## LaOsSi3 (I4mm)
PBEsol+SOC results
plasma energy ħω_p: 3.9 eV
r.m.s. band velocity at the Fermi level: 0.50 ×10⁶ m/s
density of states at the Fermi level for both spins: 0.42 per eV per atom
electron-phonon coupling parameter λ_ep: 0.45
transport e-ph coupling strength (λ_tr): 0.46
λ_tr-weighted median phonon energy: 20 meV

## Hf3Ge2 (P4/mbm)
PBEsol+SOC results
ħω_p,a: 3.2 eV
ω_p (E ∥ c): 3.9 eV

## D024 DyAl3
r2SCAN results
plasma energy ħω_p: 4.5 eV
r.m.s. band velocity at the Fermi level: 0.80 ×10⁶ m/s
electron–phonon coupling-weighted log-average phonon energy ħω_log: 22 meV
λ-weighted rms phonon frequency √⟨ω²⟩: 26 meV
product λ⟨ω²⟩ of electron-phonon coupling strength and mean-square phonon energy: 160 meV²
phonon energy ħω where cumulative λ(ω) reaches λ/2: 25 meV

## Heusler Cu2HfAl (Fm-3m)
r2SCAN results
plasma energy ħω_p: 5.8 eV
r.m.s. band velocity at the Fermi level: 0.82 ×10⁶ m/s
density of states at the Fermi level for both spins: 0.29 per eV per atom
electron-phonon coupling parameter λ_ep: 0.33
transport e-ph coupling strength (λ_tr): 0.38
λ_tr-weighted median phonon energy: 10 meV

## hexagonal CaZnSn (P6_3mc)
r2SCAN results
ħω_p,a: 1.8 eV
ω_p (E ∥ c): 1.3 eV

## W3Mo (I4/mmm)
PBEsol+SOC results
ħω_p,a: 7.1 eV
ω_p (E ∥ c): 6.7 eV

## L10 platinum manganese
PBEsol results
plasma energy ħω_p per spin: 1.7 eV
DOS at E_F per spin channel: 0.067 per eV per atom
electron–phonon coupling constant λ for each spin channel: 0.05
transport electron-phonon coupling constant for each spin channel: 0.058

## NdNiSi2 (Cmcm)
r2SCAN results
ħω_p,a: 4.9 eV
b-axis plasma energy: 3.6 eV
ω_p (E ∥ c): 5.3 eV